Crystal; Symmetry; Method; Result
Au4Ca2Pt3; Fmmm; r2SCAN; "Pt 5d orbital occupancy per atom 9.2; barycentre of the filled part of the Pt 5d band referenced to the Fermi energy -3.04 eV; Au 5d orbital occupancy per atom 9.8; barycentre of the filled part of the Au 5d band referenced to the Fermi energy -4.27 eV"
C13H17BO3; P-1; r2SCAN+rVV10; "C 2p orbital occupancy per atom 2.9; occupied C 2p band center relative to the valence band maximum -4.36 eV; H 1s orbital occupancy per atom 0.7; occupied H 1s band center relative to the valence band maximum -4.86 eV; B 2p orbital occupancy per atom 1.3; occupied B 2p band center relative to the valence band maximum -4.47 eV"
AgAu5Ca4; P4/mmm; r2SCAN; "Ag 4d orbital occupancy per atom 9.9; barycentre of the filled part of the Ag 4d band referenced to the Fermi energy -4.68 eV; Au 5d orbital occupancy per atom 9.8; barycentre of the filled part of the Au 5d band referenced to the Fermi energy -4.58 eV"
BaLaPd2Sn4; Amm2; r2SCAN; "Ba 5p orbital occupancy per atom 6.0; barycentre of the filled part of the Ba 5p band referenced to the Fermi energy -13.51 eV; La 5d orbital occupancy per atom 2.0; barycentre of the filled part of the La 5d band referenced to the Fermi energy -2.01 eV; La 4f orbital occupancy per atom 0.1; barycentre of the filled part of the La 4f band referenced to the Fermi energy -1.41 eV"
Br8Mn3Tl2; C2/m; r2SCAN+U+rVV10; "Tl 6s orbital occupancy per atom 2.0; occupied Tl 6s band center relative to the valence band maximum -3.63 eV; Tl 6p orbital occupancy per atom 0.8; Mn 3d orbital occupancy per atom 5.2; occupied Mn 3d band center relative to the valence band maximum -3.36 eV; Br 4p orbital occupancy per atom 5.5"
C8H8BiCl3N4; P-1; r2SCAN+rVV10; "Bi 6s orbital occupancy per atom 2.0; occupied Bi 6s band center relative to the valence band maximum -8.71 eV; Bi 6p orbital occupancy per atom 1.5; occupied Bi 6p band center relative to the valence band maximum -3.19 eV; C 2p orbital occupancy per atom 2.8; occupied C 2p band center relative to the valence band maximum -5.52 eV"
Ca4Ga3Ge; Pmm2; r2SCAN; "Ge 4p orbital occupancy per atom 3.7; barycentre of the filled part of the Ge 4p band referenced to the Fermi energy -1.98 eV"
CFO3Rb3; R-3c; r2SCAN; "Rb 4p orbital occupancy per atom 6.0; occupied Rb 4p band center relative to the valence band maximum -9.79 eV; C 2p orbital occupancy per atom 1.4; occupied C 2p band center relative to the valence band maximum -5.59 eV; O 2p orbital occupancy per atom 4.9; occupied O 2p band center relative to the valence band maximum -2.74 eV"
YPd2GaSi; P4/nmm; r2SCAN; "Ga 4p orbital occupancy per atom 2.2; barycentre of the filled part of the Ga 4p band referenced to the Fermi energy -3.07 eV; Si 3p orbital occupancy per atom 2.9; barycentre of the filled part of the Si 3p band referenced to the Fermi energy -3.50 eV"
Br8Na2NbRb; P-1; r2SCAN+rVV10; "Rb 4p orbital occupancy per atom 6.0; occupied Rb 4p band center relative to the valence band maximum -9.58 eV; Nb 4d orbital occupancy per atom 3.6; Br 4p orbital occupancy per atom 5.4; occupied Br 4p band center relative to the valence band maximum -1.92 eV"
CaLa3Rh; Pm-3m; r2SCAN; "La 5d orbital occupancy per atom 2.2; barycentre of the filled part of the La 5d band referenced to the Fermi energy -1.51 eV; La 4f orbital occupancy per atom 0.1; barycentre of the filled part of the La 4f band referenced to the Fermi energy -1.91 eV; Rh 4d orbital occupancy per atom 8.3; barycentre of the filled part of the Rh 4d band referenced to the Fermi energy -3.28 eV"
IrSc2Y; Pnma; r2SCAN; "Y 4d orbital occupancy per atom 2.2; barycentre of the filled part of the Y 4d band referenced to the Fermi energy -1.78 eV; Sc 3d orbital occupancy per atom 1.7; barycentre of the filled part of the Sc 3d band referenced to the Fermi energy -1.71 eV; Ir 5d orbital occupancy per atom 8.1; barycentre of the filled part of the Ir 5d band referenced to the Fermi energy -3.05 eV"
Co3Hf2Zr; Cmmm; r2SCAN; "Hf 5d orbital occupancy per atom 3.2; barycentre of the filled part of the Hf 5d band referenced to the Fermi energy -2.59 eV; Zr 4d orbital occupancy per atom 3.2; barycentre of the filled part of the Zr 4d band referenced to the Fermi energy -2.51 eV; Co 3d orbital occupancy per atom 7.7; barycentre of the filled part of the Co 3d band referenced to the Fermi energy -2.50 eV"
Au6CuSn; P4/mmm; r2SCAN; "Sn 5p orbital occupancy per atom 2.9; barycentre of the filled part of the Sn 5p band referenced to the Fermi energy -4.24 eV"
C15H16INO3; P2_1; r2SCAN+rVV10; "C 2p orbital occupancy per atom 2.8; occupied C 2p band center relative to the valence band maximum -4.47 eV; H 1s orbital occupancy per atom 0.7; occupied H 1s band center relative to the valence band maximum -5.00 eV; O 2p orbital occupancy per atom 4.5; occupied O 2p band center relative to the valence band maximum -3.51 eV"
AlCaIrZn; Cmc2_1; r2SCAN; "Ir 5d orbital occupancy per atom 8.5; barycentre of the filled part of the Ir 5d band referenced to the Fermi energy -2.62 eV; Zn 3d orbital occupancy per atom 10; barycentre of the filled part of the Zn 3d band referenced to the Fermi energy -7.26 eV; Al 3p orbital occupancy per atom 2.6; barycentre of the filled part of the Al 3p band referenced to the Fermi energy -3.05 eV"